First-principles data

| Compound | Space group | Functional | Remark | Ac2O2Se–Lu2O2Se mixing energy (P-3m1 endmembers as reference) [meV per atom] |
|---|---|---|---|---|
| AcLu3O4Se2 | No. 8 | r2SCAN+D3(BJ) | doubtful: it includes the strain energy of another functional's geometry | 71.50 |